First-principles data

reaction Rh(CH2CHCHCH2)(Cp)* → Rh(CH2CHCHCH2)* + (Cp)* on Rh(111); harmonic transition-state theory on RPBE//rev-vdW-DF2 (remark: an adsorbate's ring lies on the surface, and has nearly left its metal; the saddle has no imaginary mode on a rigid slab); log10 of the forward rate constant in s⁻¹ at 200 °C: 12.6; log10 of the forward rate constant in s⁻¹ at 300 °C: 12.6; log10 of the forward rate constant in s⁻¹ at 400 °C: 12.5
cyclo[C(CH2CH3)(O)CHCHCHCH]* → cyclo[C(CH2CH3)(O)CHCCHCH]* + H* on Ir(100); harmonic transition-state theory on rev-vdW-DF2 (remark: this method missed its lab check on barriers); log10 of the forward rate constant in s⁻¹ at 200 °C: 5.6; log10 of the forward rate constant in s⁻¹ at 300 °C: 6.9; log10 of the forward rate constant in s⁻¹ at 400 °C: 7.9; base-10 logarithm of the per-site reverse rate constant in s⁻¹ at 300 °C and unit coverages: 8.1
reaction Ru(dmpd)2* → Ru(CH3C(CH2)CC(CH2)CH3)(dmpd)* + H* on Ru(10-11), dmpd: 2,4-dimethylpentadienyl; harmonic transition-state theory on r²SCAN+rVV10//rev-vdW-DF2 (remark: the same calculation in rev-vdW-DF2 missed its lab check on barriers; the barrier may be far too high, as the path may not begin at the reactant's lowest pose); log10 of the forward rate constant in s⁻¹ at 200 °C: 6.4; log10 of the forward rate constant in s⁻¹ at 300 °C: 7.5; log10 of the forward rate constant in s⁻¹ at 400 °C: 8.2; log10 of the reactive sticking coefficient at 300 °C: 0.0